Computed values

At the harmonic transition-state theory on rev-vdW-DF2 level, the reaction Ru(CH3C(O)CHC(CH2)O)(acac)(CO)2* → Ru(acac)(CO)2* + CH3C(O)CHC(CH2)O* on Ru(10-15) (acac: acetylacetonate) (remark: this method missed its lab check on barriers; the barrier may be far too high, as the path may not begin at the reactant's lowest pose) shows a log10 k_fwd (s⁻¹) at 200 °C of 6.6, a log10 k_fwd (s⁻¹) at 300 °C of 7.7, a log10 k_fwd (s⁻¹) at 400 °C of 8.5 and a log10 of the site-normalized backward rate constant in s⁻¹ at unit coverages, 300 °C of -2.0. At the harmonic transition-state theory on r2SCAN+rVV10//rev-vdW-DF2 level, the surface reaction MoBr* + H* = Mo* + HBr* on the (111) facet of Mo (remark: the same calculation in rev-vdW-DF2 missed its lab check on barriers; probably too high; no saddle, and the path may rise further) shows a log10(kf/s⁻¹) at 200 °C, per site at unit coverages of -16.2, a log10(kf/s⁻¹) at 300 °C, per site at unit coverages of -10.9 and a log10(kf/s⁻¹) at 400 °C, per site at unit coverages of -7.1.